Computed values

diamond cubic Si (#227), substitutional Ta (Ta_{Si}), most stable configuration of each charge state by HSE06 → transition level above the valence band top at a hydrostatic volume change of -1.5% (0/-1) 0.774 eV, transition level above the valence band top at a hydrostatic volume change of +1.5% (0/-1) 0.785 eV, transition level above the valence band top at -2% biaxial strain in the (001) plane in the most favourable orientation (0/-1) 0.761 eV, transition level above the valence band top at +2% biaxial strain in the (001) plane in the most favourable orientation (0/-1) 0.682 eV, transition level above the valence band top at -1% strain under uniaxial stress along [110] in the most favourable orientation (0/-1) 0.726 eV, transition level above the valence band top at +1% strain under uniaxial stress along [110] in the most favourable orientation (0/-1) 0.754 eV